DFT results

Within DFT (PBEsol), a neutral Co vacancy defect (VCo) (site 2 of 2) in Co2PtCu2Al5 (P4mm) (40-atom cell, μi = μi(pure element)) is found to have an E_form of 1.18 eV.

Within DFT (PBE), HfZrN2 (Pmmn) is found to have a formation enthalpy of -1.66 eV/atom.